Calculated properties

At the r2SCAN meta-GGA level, PSe3Y4 in I4/mmm shows an absorption cross section per unit volume of a small sphere in water from 400 to 700 nm of 32 μm²/μm³ and an absorption cross section per unit volume of a small sphere in water from 700 to 1350 nm of 12 μm²/μm³.